interstitial O near the interface of amorphous HfO2 on amorphous SiO2, 4.0 Å into the amorphous SiO2 from interface 1, bonded to 2 O at charge +2, bonded to 3 Hf at charge -2 by HSE (remark: one site in one model; the defect moves or rebonds away from this site; its depth differs with its charge; this method missed its lab check) => thermodynamic transition level ε(+1/0) relative to the valence band maximum of amorphous HfO2 1.12 eV, trap level (+1/0) below EC of a-HfO2 4.44 eV, thermodynamic transition level ε(+1/0) relative to the valence band maximum of amorphous SiO2 1.90 eV, trap level (+1/0) below EC of a-SiO2 5.57 eV